Relaxed structures from a DFT study of the ligand transfer F* + Si(CH3)3(NMe2) → NMe2* + SiF(CH3)3, which hands NMe2 to a top Al atom (originally bonded to 6 F) on α-AlF3(01-12) at its sixfold site

They can include metastable forms and reference structures, such as a clean host or a free molecule. Learned potentials proposed many of the starting structures, and made any amorphous part.

A slab (Al48C5F144H15NSi), relaxed in r2SCAN+rVV10 with the first 56 atoms held:
214
Lattice="13.872 0 0 0.5614 13.8607 0 0 0 27.5" pbc="T T F"
F 6.68 0.451 6
F 13.616 0.451 6.001
F 3.353 3.916 6
F 10.285 3.914 6.001
F 6.958 7.379 6.001
F 13.898 7.383 6
F 3.633 10.847 6
F 10.57 10.849 6
F 1.965 0.369 7.363
F 8.901 0.369 7.363
F 3.991 1.794 7.396
F 10.927 1.794 7.397
F 5.574 3.834 7.363
F 12.509 3.834 7.362
F 0.663 5.26 7.395
F 7.6 5.259 7.396
F 2.246 7.3 7.363
F 9.181 7.299 7.362
F 4.272 8.725 7.396
F 11.207 8.725 7.395
F 5.854 10.765 7.363
F 12.791 10.765 7.363
F 0.944 12.19 7.396
F 7.88 12.19 7.396
Al 0.153 0.141 7.579
Al 7.089 0.141 7.579
Al 3.762 3.606 7.579
Al 10.697 3.606 7.58
Al 0.434 7.072 7.579
Al 7.37 7.071 7.579
Al 4.042 10.536 7.579
Al 10.978 10.537 7.579
Al 3.605 0.18 7.966
Al 10.541 0.18 7.967
Al 0.277 3.646 7.966
Al 7.214 3.645 7.967
Al 3.886 7.111 7.966
Al 10.822 7.111 7.965
Al 0.559 10.576 7.966
Al 7.494 10.576 7.966
F 6.93 1.913 8.076
F 13.866 1.913 8.076
F 2.002 3.298 8.083
F 8.938 3.297 8.086
F 3.603 5.378 8.076
F 10.539 5.378 8.075
F 5.611 6.763 8.085
F 12.546 6.763 8.082
F 7.211 8.843 8.075
F 14.147 8.843 8.077
F 2.283 10.227 8.084
F 9.219 10.228 8.083
F 3.883 12.308 8.076
F 10.819 12.308 8.077
F 5.891 13.693 8.084
F 12.827 13.693 8.084
F 4.138 3.336 9.419
F 11.077 3.339 9.421
F 0.81 6.803 9.422
F 7.751 6.8 9.418
F 11.368 10.264 9.412
F 1.095 13.737 9.424
F 8.024 13.744 9.437
F 4.404 10.289 9.457
F 3.299 0.59 9.621
F 10.232 0.603 9.617
F 6.895 4.066 9.614
F 13.83 4.071 9.614
F 3.567 7.534 9.613
F 10.506 7.529 9.614
F 7.182 10.999 9.612
F 14.137 11.003 9.618
F 9.354 10.99 10.848
F 5.46 0.598 10.898
F 12.395 0.604 10.869
F 0.664 2.02 10.885
F 7.599 2.015 10.91
F 2.122 4.067 10.87
F 9.063 4.066 10.871
F 4.271 5.478 10.866
F 11.208 5.477 10.882
F 5.737 7.525 10.869
F 12.671 7.523 10.879
F 0.95 8.946 10.882
F 7.899 8.94 10.866
F 2.419 10.997 10.943
F 4.558 12.409 10.939
F 11.502 12.412 10.883
Al 0.271 0.278 11.14
Al 3.875 3.743 11.132
Al 10.812 3.739 11.136
Al 0.553 7.209 11.137
Al 7.487 7.21 11.13
Al 11.101 10.669 11.12
Al 7.211 0.27 11.17
Al 4.174 10.667 11.213
Al 0.411 3.748 11.347
Al 7.346 3.749 11.342
Al 4.023 7.205 11.344
Al 10.956 7.206 11.347
Al 7.644 10.67 11.341
Al 3.744 0.282 11.361
Al 10.685 0.282 11.357
Al 0.701 10.678 11.357
F 10.427 2.047 11.612
F 3.486 2.05 11.604
F 5.591 3.429 11.612
F 12.53 3.423 11.612
F 7.097 5.515 11.605
F 14.034 5.511 11.615
F 2.266 6.88 11.611
F 9.203 6.883 11.613
F 3.775 8.954 11.626
F 10.713 8.967 11.603
F 5.904 10.325 11.612
F 12.815 10.347 11.598
F 7.393 12.425 11.616
F 14.313 12.443 11.618
F 2.546 13.828 11.621
F 9.498 13.809 11.614
F 10.79 11.115 12.847
F 6.913 0.698 12.914
F 13.82 0.75 12.879
F 3.552 4.208 12.868
F 10.507 4.196 12.881
F 7.176 7.685 12.867
F 14.111 7.677 12.875
F 3.92 11.083 12.963
F 4.132 0.061 13.08
F 11.104 0.052 13.073
F 0.797 3.48 13.07
F 7.745 3.511 13.056
F 4.415 6.887 13.057
F 11.339 6.915 13.068
F 1.048 10.398 13.079
F 8.079 10.39 13.051
F 9.075 0.721 14.322
F 4.56 9.025 14.334
F 6.072 11.063 14.347
F 2.097 0.658 14.437
F 4.27 2.169 14.448
F 12.653 4.118 14.409
F 5.708 4.156 14.384
F 0.934 5.614 14.417
F 7.872 5.632 14.408
F 2.395 7.564 14.411
F 9.331 7.574 14.425
F 11.49 9.048 14.365
F 8.217 12.545 14.416
F 1.18 12.552 14.421
Al 0.356 0.427 14.524
F 11.196 2.161 14.534
Al 3.97 3.899 14.515
Al 10.91 3.896 14.532
Al 0.653 7.351 14.519
Al 7.584 7.368 14.512
Al 11.199 10.779 14.487
F 12.94 10.999 14.462
Al 7.345 0.423 14.596
Al 4.333 10.774 14.689
Al 3.884 0.406 14.909
Al 10.781 0.398 14.944
Al 0.544 3.87 14.905
Al 7.463 3.894 14.871
Al 4.166 7.336 14.876
Al 11.098 7.328 14.901
Al 0.845 10.79 14.911
Al 7.789 10.811 14.875
F 7.121 2.118 15.046
F 11.053 12.433 15.013
F 5.69 0.092 15.124
F 12.598 0.115 15.142
F 0.223 2.075 15.13
F 2.343 3.567 15.095
F 9.27 3.586 15.088
F 3.84 5.536 15.138
F 5.968 7.022 15.105
F 12.896 7.016 15.093
F 7.458 9.006 15.13
F 2.608 10.477 15.06
F 9.588 10.451 15.095
F 4.117 12.502 15.084
F 10.784 5.535 15.151
F 0.526 8.982 15.159
F 4.763 10.444 16.436
F 3.585 0.819 16.503
F 0.257 4.278 16.494
F 7.189 4.271 16.474
F 3.877 7.733 16.478
F 10.824 7.772 16.484
F 0.568 11.22 16.506
F 7.541 11.209 16.484
H 8.177 0.196 16.586
N 10.319 0.579 16.713
H 8.687 1.914 16.764
C 8.972 0.904 17.047
H 12.454 13.193 17.376
C 11.431 13.458 17.644
H 10.846 12.524 17.673
H 8.769 0.791 18.116
H 2.295 10.754 18.115
H 4.59 12.939 18.094
H 5.674 8.211 18.198
H 6.966 9.442 18.203
Si 4.749 10.473 18.156
H 6.269 12.385 18.211
H 2.763 9.052 18.254
C 5.982 9.179 18.596
C 3.004 10.065 18.578
C 5.25 12.2 18.554
H 11.453 13.858 18.664
H 5.217 12.354 19.636
H 6.065 9.087 19.682
H 2.863 10.121 19.661

A slab (Al48C2F143H6N), relaxed in r2SCAN+rVV10 with the first 56 atoms held:
200
Lattice="13.872 0 0 0.5614 13.8607 0 0 0 27.5" pbc="T T F"
F 6.68 0.451 6
F 13.616 0.451 6.001
F 3.353 3.916 6
F 10.285 3.914 6.001
F 6.958 7.379 6.001
F 13.898 7.383 6
F 3.633 10.847 6
F 10.57 10.849 6
F 1.965 0.369 7.363
F 8.901 0.369 7.363
F 3.991 1.794 7.396
F 10.927 1.794 7.397
F 5.574 3.834 7.363
F 12.509 3.834 7.362
F 0.663 5.26 7.395
F 7.6 5.259 7.396
F 2.246 7.3 7.363
F 9.181 7.299 7.362
F 4.272 8.725 7.396
F 11.207 8.725 7.395
F 5.854 10.765 7.363
F 12.791 10.765 7.363
F 0.944 12.19 7.396
F 7.88 12.19 7.396
Al 0.153 0.141 7.579
Al 7.089 0.141 7.579
Al 3.762 3.606 7.579
Al 10.697 3.606 7.58
Al 0.434 7.072 7.579
Al 7.37 7.071 7.579
Al 4.042 10.536 7.579
Al 10.978 10.537 7.579
Al 3.605 0.18 7.966
Al 10.541 0.18 7.967
Al 0.277 3.646 7.966
Al 7.214 3.645 7.967
Al 3.886 7.111 7.966
Al 10.822 7.111 7.965
Al 0.559 10.576 7.966
Al 7.494 10.576 7.966
F 6.93 1.913 8.076
F 13.866 1.913 8.076
F 2.002 3.298 8.083
F 8.938 3.297 8.086
F 3.603 5.378 8.076
F 10.539 5.378 8.075
F 5.611 6.763 8.085
F 12.546 6.763 8.082
F 7.211 8.843 8.075
F 14.147 8.843 8.077
F 2.283 10.227 8.084
F 9.219 10.228 8.083
F 3.883 12.308 8.076
F 10.819 12.308 8.077
F 5.891 13.693 8.084
F 12.827 13.693 8.084
F 4.14 3.339 9.421
F 11.068 3.351 9.441
F 0.812 6.805 9.424
F 7.748 6.807 9.424
F 4.421 10.269 9.424
F 11.354 10.266 9.424
F 1.096 13.731 9.419
F 8.03 13.732 9.42
F 3.292 0.605 9.614
F 10.229 0.599 9.615
F 6.908 4.074 9.615
F 13.843 4.07 9.615
F 3.574 7.535 9.616
F 10.512 7.528 9.618
F 7.182 10.996 9.616
F 14.118 10.997 9.616
F 5.458 0.597 10.869
F 12.396 0.59 10.875
F 0.679 2.013 10.875
F 7.603 2.016 10.878
F 2.134 4.064 10.876
F 9.07 4.066 10.912
F 4.277 5.482 10.882
F 11.215 5.48 10.906
F 5.738 7.531 10.881
F 12.675 7.528 10.882
F 0.948 8.944 10.887
F 7.883 8.947 10.886
F 2.41 10.991 10.88
F 9.345 10.992 10.886
F 4.558 12.41 10.88
F 11.491 12.404 10.872
Al 0.276 0.275 11.132
Al 7.211 0.276 11.134
Al 3.882 3.741 11.138
Al 0.553 7.204 11.141
Al 7.49 7.207 11.142
Al 4.162 10.671 11.14
Al 11.098 10.671 11.143
Al 10.824 3.739 11.18
Al 3.747 0.279 11.347
Al 7.352 3.747 11.347
Al 10.681 0.272 11.352
Al 0.421 3.742 11.351
Al 4.025 7.21 11.351
Al 10.961 7.208 11.358
Al 0.696 10.673 11.352
Al 7.632 10.675 11.353
F 3.496 2.042 11.615
F 10.43 2.031 11.614
F 5.597 3.42 11.602
F 12.55 3.407 11.612
F 7.097 5.512 11.612
F 14.043 5.506 11.617
F 2.272 6.886 11.612
F 9.205 6.889 11.616
F 3.774 8.973 11.616
F 10.71 8.974 11.615
F 5.878 10.351 11.614
F 12.815 10.351 11.615
F 7.38 12.437 11.612
F 14.324 12.437 11.614
F 2.556 13.812 11.609
F 9.485 13.811 11.607
F 6.897 0.736 12.868
F 13.845 0.744 12.864
F 3.581 4.206 12.878
F 10.557 4.194 12.919
F 7.181 7.671 12.882
F 14.12 7.664 12.882
F 3.856 11.138 12.878
F 10.793 11.138 12.885
F 4.149 0.003 13.064
F 0.832 3.477 13.069
F 7.709 3.477 13.063
F 4.414 6.937 13.07
F 11.354 6.962 13.078
F 1.084 10.399 13.073
F 8.017 10.398 13.075
F 11.627 13.81 13.061
F 11.239 2.107 14.232
F 2.137 0.625 14.393
F 9.052 0.611 14.414
F 4.275 2.143 14.405
F 5.725 4.11 14.449
F 12.698 4.089 14.419
F 0.949 5.61 14.449
F 7.867 5.61 14.434
F 2.397 7.571 14.415
F 9.332 7.569 14.423
F 4.544 9.073 14.407
F 11.479 9.086 14.449
F 6.006 11.022 14.436
F 12.945 11.045 14.422
F 1.238 12.531 14.4
F 8.148 12.531 14.398
Al 0.397 0.406 14.501
Al 7.309 0.407 14.514
Al 3.986 3.881 14.527
Al 0.654 7.347 14.532
Al 7.592 7.347 14.531
Al 4.262 10.809 14.526
Al 11.203 10.828 14.537
Al 10.955 3.828 14.608
Al 3.892 0.395 14.903
Al 10.838 0.427 14.901
Al 0.566 3.858 14.915
Al 7.494 3.854 14.9
Al 4.16 7.329 14.909
Al 11.095 7.315 14.919
Al 0.837 10.793 14.912
Al 7.772 10.793 14.916
F 9.267 3.504 15.025
F 5.685 0.077 15.099
F 12.645 0.09 15.078
F 0.285 2.046 15.12
F 7.157 2.052 15.101
F 2.367 3.553 15.108
F 3.85 5.531 15.127
F 10.784 5.522 15.115
F 5.961 7.029 15.102
F 12.901 7.023 15.105
F 0.527 8.995 15.135
F 7.469 8.994 15.144
F 2.637 10.483 15.101
F 9.573 10.506 15.104
F 4.137 12.456 15.128
F 11.078 12.477 15.17
F 3.588 0.818 16.483
H 11.08 3.223 16.497
F 0.281 4.218 16.516
F 7.25 4.225 16.505
F 3.867 7.75 16.491
F 10.797 7.729 16.502
F 0.55 11.225 16.491
F 7.502 11.233 16.498
N 10.605 1.08 16.591
H 12.433 2.1 16.779
C 11.37 2.196 16.99
H 9.426 13.85 17.039
H 8.657 1.759 17.18
C 9.361 0.925 17.327
H 11.249 2.457 18.045
H 9.541 0.843 18.404
